- oxygen vacancy near the Al2O3/GaN(0001) interface, 2.9 Å into amorphous Al2O3 from interface 2 (N face, (000-1), of GaN), site bonded to 3 Al: HISS (remark: one site in one model; includes a wider rearrangement of the stack; a lower structure may be missing; the same calculation in HSE06 missed its lab check) defect transition level (+2/0) above E_V of GaN 2.08 eV
- H_i at the Si3N4/GaN interface for both polarities of GaN, 5.4 Å into the GaN from interface 2, the N face, (000-1), of GaN against Si3N4, bonded to 1 Ga + 1 N at charge +1, bonded to 3 Ga at charge -1: TASK (remark: one site in one model; the same calculation in HSE06 missed its lab check) defect transition level (+1/-1) above E_V of GaN 2.33 eV
- H_i at the SiO2/GaN interface for both polarities of GaN, within amorphous SiO2, 0.1 Å from interface 2, where it meets the (000-1) nitrogen face of GaN, attached to 1 N at charge +1 versus 1 Si at charge -1: HISS (remark: one site in one model; a metastable level in HSE06; the H stays a proton, with its electrons on the stack's own atoms; the same calculation in HSE06 missed its lab check) defect transition level (0/-1) above E_V of GaN 3.08 eV
- •Ga≡N3 defect near the Al2SiO5/GaN(0001) interface, in the GaN, 0.8 Å away from interface 1 with Al2SiO5, gallium face (0001): TASK (remark: one site in one model; one charge is only metastable; the same calculation in HSE06 failed its lab check on Si and SiC) defect transition level (0/-1) above E_V of GaN 3.28 eV
- H_i near the interface of Al0.5Ga0.5N grown pseudomorphically on GaN(0001), Ga-polar (0001) GaN/Al0.5Ga0.5N interface #1, site 5.3 Å into GaN, 1-fold coordinated to N at q = +1, 3-fold to Ga at q = -1: HSE (remark: one site in one model; one charge is only metastable; this method missed its lab check) defect transition level (+1/0) above E_V of GaN 3.79 eV, distance below the GaN CBM of the Fermi level at which charge states +1 and 0 have equal formation energy -0.58 eV, defect transition level (+1/0) above E_V of Al0.5Ga0.5N 4.25 eV, distance below the Al0.5Ga0.5N CBM of the Fermi level at which charge states +1 and 0 have equal formation energy -0.10 eV
- single nitrogen vacancy near the interface of fully strained Al0.25Ga0.75N on (0001)-oriented GaN, 1.0 Å from interface 1 into the Al0.25Ga0.75N facing the Ga-polar (0001) face of GaN, bonded to 4 Ga: TASK (remark: one site in one model; a metastable level in HSE06; the same calculation in HSE06 missed its lab check) defect transition level (+3/+2) above E_V of GaN 0.08 eV